formula	space group	method	average volume per atom [Å^3/atom]
KSb(PO₄)₂	R3̄	DFT-r2SCAN	14
Sc2Rh3In	P-3m1	DFT-PBEsol	16
Li₂PdN	P6/mmm	DFT-r2SCAN	12
NaScTi₂O₆	Pm	DFT-r2SCAN	10
CaAlGe	P6̄m2	DFT-r2SCAN	23
NaBa₃SbO₆	R3̄c	DFT-HSE06	16
KAlS₂	Pna2₁	DFT-r2SCAN	25
Ni₃InSnSe₂	R3̄m	DFT-r2SCAN	17
Ca₃Pt	P6₃22	DFT-r2SCAN	35
Pm₃AgSnS₇	P6₃	DFT-r2SCAN	23
GaBr	P3̄m1	r²SCAN+rVV10	29
Ca₂NiIrN₂	P4₂/mnm	r²SCAN+rVV10	15
Sn₃Sb₂Te₃	P4/mmm	DFT-PBE	32
Pt₃In₅Bi	P3m1	r²SCAN+rVV10	22
AcAlSi₂	P3̄m1	DFT-r2SCAN	23
BaAuBH₄	R3m	DFT-r2SCAN	16